Relaxed structures from a DFT study of BAs (F-43m); in biaxial tension in (110)

They can include metastable forms, forms that only their symmetry keeps from distorting, and reference structures, such as a clean host or a free molecule. Many lattices were held, and may come from another functional.

The crystal (BAs), relaxed in r2SCAN with its biaxial tensile strain held at 0.8% and its other strains free:
{"group": "Imm2", "cell": {"a": 3.378, "b": 3.411, "c": 4.824}, "sites": [["As", "2b", 0, 0.5, 0.7504], ["B", "2a", 0, 0, 0.9996]]}

The crystal (BAs), relaxed in r2SCAN with its biaxial tensile strain held at 2% and its other strains free:
{"group": "Imm2", "cell": {"a": 3.369, "b": 3.452, "c": 4.882}, "sites": [["As", "2a", 0, 0, 0.7508], ["B", "2b", 0, 0.5, 0.9992]]}

The crystal (BAs), relaxed in r2SCAN with its biaxial tensile strain held at 4% and its other strains free:
{"group": "Imm2", "cell": {"a": 3.358, "b": 3.52, "c": 4.977}, "sites": [["As", "2b", 0, 0.5, 0.7512], ["B", "2a", 0, 0, 0.9988]]}

The crystal (BAs), relaxed in r2SCAN with its biaxial tensile strain held at 6% and its other strains free:
{"group": "Imm2", "cell": {"a": 3.349, "b": 3.587, "c": 5.073}, "sites": [["As", "2b", 0, 0.5, 0.7512], ["B", "2a", 0, 0, 0.9988]]}

The crystal (BAs), relaxed in r2SCAN with its biaxial tensile strain held at 8% and its other strains free:
{"group": "Imm2", "cell": {"a": 3.343, "b": 3.655, "c": 5.169}, "sites": [["As", "2b", 0, 0.5, 0.7508], ["B", "2a", 0, 0, 0.9992]]}

The crystal (BAs), relaxed in r2SCAN with its biaxial tensile strain held at 10% and its other strains free:
{"group": "Imm2", "cell": {"a": 3.339, "b": 3.723, "c": 5.265}, "sites": [["As", "2b", 0, 0.5, 0.7501], ["B", "2a", 0, 0, 0.9999]]}

The crystal (BAs), relaxed in r2SCAN with its biaxial tensile strain held at 12% and its other strains free:
{"group": "Imm2", "cell": {"a": 3.337, "b": 3.79, "c": 5.36}, "sites": [["As", "2b", 0, 0.5, 0.7489], ["B", "2a", 0, 0, 0.0011]]}

The crystal (BAs), relaxed in r2SCAN with its biaxial tensile strain held at 14% and its other strains free:
{"group": "Imm2", "cell": {"a": 3.334, "b": 3.858, "c": 5.456}, "sites": [["As", "2b", 0, 0.5, 0.7474], ["B", "2a", 0, 0, 0.0026]]}

The crystal (BAs), relaxed in r2SCAN with its biaxial tensile strain held at 18% and its other strains free:
{"group": "Imm2", "cell": {"a": 3.33, "b": 3.993, "c": 5.647}, "sites": [["As", "2a", 0, 0, 0.7428], ["B", "2b", 0, 0.5, 0.0072]]}

The crystal (BAs), relaxed in r2SCAN with its biaxial tensile strain held at 20% and its other strains free:
{"group": "Imm2", "cell": {"a": 3.326, "b": 4.061, "c": 5.743}, "sites": [["As", "2b", 0, 0.5, 0.7396], ["B", "2a", 0, 0, 0.0104]]}

The crystal (BAs), relaxed in r2SCAN with its biaxial tensile strain held at 16% and its other strains free:
{"group": "Imm2", "cell": {"a": 3.331, "b": 3.926, "c": 5.552}, "sites": [["As", "2b", 0, 0.5, 0.7453], ["B", "2a", 0, 0, 0.0047]]}

The crystal (BAs), relaxed in PBEsol with its biaxial tensile strain held at 0.8% and its other strains free:
{"group": "Imm2", "cell": {"a": 3.363, "b": 3.398, "c": 4.805}, "sites": [["As", "2b", 0, 0.5, 0.7504], ["B", "2a", 0, 0, 0.9996]]}

The crystal (BAs), relaxed in PBEsol with its biaxial tensile strain held at 2% and its other strains free:
{"group": "Imm2", "cell": {"a": 3.353, "b": 3.438, "c": 4.862}, "sites": [["As", "2a", 0, 0, 0.751], ["B", "2b", 0, 0.5, 0.999]]}

The crystal (BAs), relaxed in PBEsol with its biaxial tensile strain held at 4% and its other strains free:
{"group": "Imm2", "cell": {"a": 3.34, "b": 3.505, "c": 4.957}, "sites": [["As", "2b", 0, 0.5, 0.7515], ["B", "2a", 0, 0, 0.9985]]}

The crystal (BAs), relaxed in PBEsol with its biaxial tensile strain held at 6% and its other strains free:
{"group": "Imm2", "cell": {"a": 3.331, "b": 3.573, "c": 5.053}, "sites": [["As", "2b", 0, 0.5, 0.7517], ["B", "2a", 0, 0, 0.9983]]}

The crystal (BAs), relaxed in PBEsol with its biaxial tensile strain held at 8% and its other strains free:
{"group": "Imm2", "cell": {"a": 3.323, "b": 3.64, "c": 5.148}, "sites": [["As", "2b", 0, 0.5, 0.7514], ["B", "2a", 0, 0, 0.9986]]}

The crystal (BAs), relaxed in PBEsol with its biaxial tensile strain held at 10% and its other strains free:
{"group": "Imm2", "cell": {"a": 3.319, "b": 3.708, "c": 5.243}, "sites": [["As", "2a", 0, 0, 0.7508], ["B", "2b", 0, 0.5, 0.9992]]}

The crystal (BAs), relaxed in PBEsol with its biaxial tensile strain held at 12% and its other strains free:
{"group": "Imm2", "cell": {"a": 3.314, "b": 3.775, "c": 5.339}, "sites": [["As", "2a", 0, 0, 0.7502], ["B", "2b", 0, 0.5, 0.9998]]}

The crystal (BAs), relaxed in PBEsol with its biaxial tensile strain held at 14% and its other strains free:
{"group": "Imm2", "cell": {"a": 3.314, "b": 3.842, "c": 5.434}, "sites": [["As", "2b", 0, 0.5, 0.7485], ["B", "2a", 0, 0, 0.0015]]}

The crystal (BAs), relaxed in PBEsol with its biaxial tensile strain held at 18% and its other strains free:
{"group": "Imm2", "cell": {"a": 3.31, "b": 3.977, "c": 5.625}, "sites": [["As", "2a", 0, 0, 0.7443], ["B", "2b", 0, 0.5, 0.0057]]}

The crystal (BAs), relaxed in PBEsol with its biaxial tensile strain held at 20% and its other strains free:
{"group": "Imm2", "cell": {"a": 3.307, "b": 4.045, "c": 5.72}, "sites": [["As", "2b", 0, 0.5, 0.7414], ["B", "2a", 0, 0, 0.0086]]}

The crystal (BAs), relaxed in PBEsol with its biaxial tensile strain held at 16% and its other strains free:
{"group": "Imm2", "cell": {"a": 3.311, "b": 3.91, "c": 5.529}, "sites": [["As", "2b", 0, 0.5, 0.7466], ["B", "2a", 0, 0, 0.0034]]}

The crystal (BAs), relaxed in RPBE with its biaxial tensile strain held at 0.8% and its other strains free:
{"group": "Imm2", "cell": {"a": 3.415, "b": 3.449, "c": 4.878}, "sites": [["As", "2a", 0, 0, 0.7504], ["B", "2b", 0, 0.5, 0.9996]]}

The crystal (BAs), relaxed in RPBE with its biaxial tensile strain held at 2% and its other strains free:
{"group": "Imm2", "cell": {"a": 3.407, "b": 3.49, "c": 4.936}, "sites": [["As", "2a", 0, 0, 0.7508], ["B", "2b", 0, 0.5, 0.9992]]}

The crystal (BAs), relaxed in RPBE with its biaxial tensile strain held at 4% and its other strains free:
{"group": "Imm2", "cell": {"a": 3.397, "b": 3.559, "c": 5.033}, "sites": [["As", "2b", 0, 0.5, 0.7511], ["B", "2a", 0, 0, 0.9989]]}

The crystal (BAs), relaxed in RPBE with its biaxial tensile strain held at 6% and its other strains free:
{"group": "Imm2", "cell": {"a": 3.389, "b": 3.627, "c": 5.13}, "sites": [["As", "2a", 0, 0, 0.7511], ["B", "2b", 0, 0.5, 0.9989]]}

The crystal (BAs), relaxed in RPBE with its biaxial tensile strain held at 8% and its other strains free:
{"group": "Imm2", "cell": {"a": 3.383, "b": 3.696, "c": 5.226}, "sites": [["As", "2b", 0, 0.5, 0.7507], ["B", "2a", 0, 0, 0.9993]]}

The crystal (BAs), relaxed in RPBE with its biaxial tensile strain held at 10% and its other strains free:
{"group": "Imm2", "cell": {"a": 3.38, "b": 3.764, "c": 5.323}, "sites": [["As", "2b", 0, 0.5, 0.7499], ["B", "2a", 0, 0, 0.0001]]}

The crystal (BAs), relaxed in RPBE with its biaxial tensile strain held at 12% and its other strains free:
{"group": "Imm2", "cell": {"a": 3.378, "b": 3.833, "c": 5.42}, "sites": [["As", "2b", 0, 0.5, 0.7487], ["B", "2a", 0, 0, 0.0013]]}

The crystal (BAs), relaxed in RPBE with its biaxial tensile strain held at 14% and its other strains free:
{"group": "Imm2", "cell": {"a": 3.376, "b": 3.901, "c": 5.517}, "sites": [["As", "2b", 0, 0.5, 0.7472], ["B", "2a", 0, 0, 0.0028]]}

The crystal (BAs), relaxed in RPBE with its biaxial tensile strain held at 18% and its other strains free:
{"group": "Imm2", "cell": {"a": 3.372, "b": 4.038, "c": 5.71}, "sites": [["As", "2b", 0, 0.5, 0.7426], ["B", "2a", 0, 0, 0.0074]]}

The crystal (BAs), relaxed in RPBE with its biaxial tensile strain held at 20% and its other strains free:
{"group": "Imm2", "cell": {"a": 3.368, "b": 4.106, "c": 5.807}, "sites": [["As", "2b", 0, 0.5, 0.7392], ["B", "2a", 0, 0, 0.0108]]}

The crystal (BAs), relaxed in RPBE with its biaxial tensile strain held at 16% and its other strains free:
{"group": "Imm2", "cell": {"a": 3.373, "b": 3.969, "c": 5.614}, "sites": [["As", "2b", 0, 0.5, 0.745], ["B", "2a", 0, 0, 0.005]]}
